First-principles data

| formula | space group | system | method | remark | result |
|---|---|---|---|---|---|
| 4H-SiC (space group P6₃mc) in which Bi replaces 2.08% of the C atoms (1.0×10²¹ cm⁻³) | - | neutral dopant in a periodic supercell, hexagonal site with 4 Si neighbors, undoped r2SCAN lattice parameters, 3m site symmetry, without SOC | LAK on r2SCAN geometries | not checked against measurements; another form is close in energy, and other methods may prefer it; its carriers are neither clearly free nor bound; the valence band edge is ill-defined | calculated mean energy of the in-gap impurity band above the valence band maximum 0.27 eV; calculated lower edge of the in-gap impurity band relative to the VBM 0.04 eV; calculated upper limit of the impurity-induced band of gap states above the valence band maximum (VBM) 0.48 eV; in-gap impurity band (IB) occupancy 100 %; in-gap IB weight on Bi 28 %; contribution of the atoms neighboring Bi to the in-gap impurity band 14 % |
| the gas-phase dissociation SnFCl → SnCl + F | - | - | ωB97M-V//ωB97X-D3(BJ) | not checked against measurements | D_0 5.07 eV |
| bare Cu(111) surface | - | H2 adsorbed on a full inhibitor layer of methanesulfonic acid (bound by MeSO3H → CH3SO3* + ½ H2; 5.4 per nm²), 1.48 nm² surface unit cell | optB88-vdW//r2SCAN+rVV10 | r2SCAN+rVV10 missed its lab check on layers' densities and losses | molecular adsorption energy (negative if bound) 0.14 eV |
| hafnon (HfSiO4) | - | defect pair of O-site N and an O-site vacancy, charge +2, spin 1/2, about Cs symmetry, nucleus: N with 1 Si at 1.77 Å and 2 Hf at 2.20 to 2.26 Å, part of the defect and with the most spin | DFT-HSE06 | - | integrated p spin density inside the atomic PAW sphere 0.548 electrons |
| unimolecular decomposition of the free MoF2Cl4 cation to F + MoFCl4⁺ | - | - | ωB97M-V//ωB97X-D3(BJ) | not checked against measurements | E_diss at 0 K 1.93 eV |
| gas-phase dissociative electron attachment e⁻ + SbEt2 → SbEt + C2H5⁻ | - | - | PBE0-D3(BJ)//ωB97X-D3(BJ) | not checked against measurements | thermodynamic threshold energy at 0 K 2.46 eV |
| clean AlN(10-10) | - | etch step *NH2 + *NH → *N + NH3(g) (NH3 forming from NH2 and a neighbouring NH; once the site has reacted with 3 HCl), surface unit cell of 0.93 nm² | ωB97M-V//r2SCAN+rVV10 | not checked against measurements; the initial surface may have a lower form | activation barrier 3.34 eV; reverse barrier height referenced to the adsorbed products 0.50 eV |
| gaseous PH2(NH2) | - | - | PBE0-D3(BJ) | - | min. d(P-H) (central atom–ligand) 1.419 Å; max. P-H bond length (central atom to ligand) 1.429 Å; P-N bond length (central atom to ligand) 1.703 Å; IAO atomic charge at the P centre 0.36 e; Bader charge of the central P atom 1.76 e |
| single Al atom adsorbed on Al(111) | - | - | transition-state theory on PBEsol with r2SCAN+rVV10's prefactor | the same calculation in r2SCAN+rVV10 missed its lab check on barriers; only a scale, as the barrier is under 3 kT | surface-diffusion hop rate per path, lowest-barrier direction, 25 °C 8.1e+11 s⁻¹; surface-diffusion hop rate per path, lowest-barrier direction, 100 °C 1.1e+12 s⁻¹; surface-diffusion hop rate per path, lowest-barrier direction, 250 °C 1.5e+12 s⁻¹; surface-diffusion hop rate per path, lowest-barrier direction, 400 °C 1.8e+12 s⁻¹ |
| pristine W(110) | - | surface W atom (bonded to 10 W, and to 2 C of the adsorbate; 0.1 Å above the adsorbate-free surface's top heavy atom) beside intact adsorbed Ru(EtCp)2, at a coverage of 0.88/nm² | r2SCAN on r2SCAN+rVV10 geometries | partly dissociated, with a bond stretched by over 18% | ground-state q_Bader(W) 0.27 e; net Bader charge of the core-ionized tungsten atom, core-hole charge included -0.31 e |
| IrSi | #62 | randomly distributed substitutional Si on Ir sites, c = 12.0/100 per lattice site, or 24% relative to Ir sites only | DFT-PBEsol | a cell changed shape, which a film might not allow | mass per unit volume 10.3 g/cc; volumetric strain with respect to the ideal crystal with an equal number of sites (error bar of at least 0.5 percentage points) 3.4 % |
| P42/nmc tetragonal Hf0.5Zr0.5O2:(Al,F), Al on 3.12% of cation sites, F on 1.56% of anion sites | - | relaxed lattice parameters and positions (zero stress), one Zr16Hf15AlO63F SQS, no configurational averaging | DFT-r2SCAN | not checked against measurements; the tetragonal cell has distorted in this method | shortest lattice parameter of the pseudocubic cell 5.078 Å; intermediate-length cell edge in the pseudocubic setting 5.090 Å; longest pseudocubic axis 5.231 Å |
| the gas-phase dissociative ionization e⁻ + GeH3(NiPr2) → GeH3⁺ + NiPr2 + 2 e⁻ | - | - | PBE0-D3(BJ)//ωB97X-D3(BJ) | not checked against measurements | thermodynamic threshold energy at 0 K 10.80 eV |
| Si–N bond scission in aqueous Si(CH3)(OH)2-NHSiH3, a molecular model of SiCN, by H2O with the aid of H3PO4 | - | 3 extra explicit H2O, [etchant] = 1 M, associative pathway | PBE0-D3(BJ)/SMD//B3LYP-D4 | this method missed its lab check; the change with temperature is unreliable; ωB97M-V's Si-N barriers are far below those from measured etch rates | log10(k_Eyring/s⁻¹) per bond at 80 °C with 1 mol/L etchant 4.5; log10(k_Eyring/s⁻¹) per bond at 160 °C with 1 mol/L etchant 3.9 |
| unsupported 8-cation-layer (101) slab cleaved from ferroelectric o-Hf0.5Zr0.5O2 (Pca21) | - | polar direction c, Hf/Zr/Hf/Zr plane sequence, each surface loses 1 O and gains as many NH per 37 Å² cell | r2SCAN+rVV10 | not checked against measurements | mean cation–anion bond length in cation layer 1 (numbered from the positively polarized face) 2.072 Å; mean cation–anion bond length in cation layer 2 (numbered from the positively polarized face) 2.138 Å; mean cation–anion bond length in cation layer 3 (numbered from the positively polarized face) 2.131 Å; mean cation–anion bond length in cation layer 4 (numbered from the positively polarized face) 2.128 Å; mean cation–anion bond length in cation layer 5 (numbered from the positively polarized face) 2.128 Å; mean cation–anion bond length in cation layer 6 (numbered from the positively polarized face) 2.137 Å |
| alpha-quartz SiO2 | - | Si-site Be, charge state -2, C2 symmetry | DFT-r2SCAN | - | average Be–O bond length over 4 bonds to the defect Be 1.629 Å; total spin moment m_spin 0 μB |
| fully Cl-covered Ge(111) (one terminal Cl per top Ge) | - | surface Cl atom (bonded to Ge; level with the surface's top heavy atom; one of 9 alike) | PBEsol ΔSCF on r2SCAN+rVV10 geometries | - | Cl 2p3/2 XPS binding energy on the vacuum scale with single-line experimental calibration 204.22 eV |
| amorphous phase of In-Ga-Zn-O with 1:3:6 cation stoichiometry | - | O atom (bonded to 1 Ga and 2 Zn; 2.60 Å from the defect) at an O vacancy holding two H (charge +2; as one H on metal and a hydroxyl; the missing O was bonded to 1 In, 1 Ga and 2 Zn; nearest metals Ga at 1.9 Å, Zn at 2.0 Å, Zn at 2.2 Å, In at 3.1 Å and Ga at 3.5 Å) | HSE06 on r2SCAN geometries | such values missed their lab check; a learned potential made the glass; the sign means little, as η is near 1 | oxygen-17 quadrupolar coupling C_Q 3.05 MHz |
| aqueous conversion of [Ni(C8H4O4)(H2O)5] (octahedral, triplet, ligand bound by 1 carboxyl O) to [Ni(C8H4O4)(H2O)4] (octahedral, triplet, ligand bound by 2 carboxyl O) | - | balanced by liquid water; ligand, in any protonation state: phthalate | PBE0-D3(BJ)/SMD//B3LYP-D4 with no outer waters | not checked against measurements | standard Gibbs energy change at 25 °C 8.3 kJ/mol |
| InP | - | In-site B, neutral charge state | HSE06 (partly with r2SCAN force constants) + T-matrix and Boltzmann transport | the same calculation in r2SCAN missed its lab check | critical defect density nc for a 10% loss of lattice thermal conductivity (LTC) at 300 K 4.3e+18 cm⁻³; critical defect density nc for a 50% loss of lattice thermal conductivity (LTC) at 300 K 5.8e+19 cm⁻³ |
| hydroxylated monoclinic HfO2(001) surface (7.6 bridging OH/nm²) | - | C atom (in C8H25HfN4; bonded to 3 H and N; C-N 1.47 Å; one of 2 alike) of reacted Hf(NMe2)4 (turned into C8H25HfN4 (with H from the slab, on Hf and O)), at a coverage of 0.95/nm² | r2SCAN+rVV10 | other products may be lower | shortest C–H bond length 1.08 Å; length of the longest carbon–hydrogen bond 1.10 Å; height relative to the topmost heavy atom of the surface before adsorption 1.5 Å |
| an adlayer of NH2 on Al/Co-terminated CoAl(110) | - | 0.91 nm² cell | r2SCAN+rVV10//rev-vdW-DF2 | not checked against measurements; the program warned about an electronic state; the slab's lower magnetic state isn't used | average formation energy per adsorbate at a coverage of 6.6 nm⁻², relative to gas-phase NH3 and H2 -0.65 eV |
| CH2NH* on the N-terminated ε-TaN(10-11) surface | - | - | optB88-vdW//rev-vdW-DF2 | the same calculation in rev-vdW-DF2 missed its lab check on binding energies | adsorption Gibbs free energy ΔG_ads(T, p) at T = 200 °C and p = 10 Pa, harmonic approximation -1.96 eV; adsorption Gibbs free energy ΔG_ads(T, p) at T = 300 °C and p = 10 Pa, harmonic approximation -1.68 eV; adsorption Gibbs free energy ΔG_ads(T, p) at T = 400 °C and p = 10 Pa, harmonic approximation -1.41 eV |
| gas-phase dissociation RuCp(allyl)(CO)⁻ (rearranged) → RuCp(CO)⁻ + allyl | - | - | ωB97M-V//ωB97X-D3(BJ) | not checked against measurements; the ion is at best metastable | E_diss at 0 K 2.37 eV |